{"compound": "NaFePd2O6", "space_group": "P21/m", "method": "r²SCAN+U", "heat of formation [eV/atom]": -1.01}
{"compound": "monoclinic PdRuF7", "space_group": "P21, monoclinic", "method": "r²SCAN+rVV10", "V/N [Å^3/atom]": 13.7}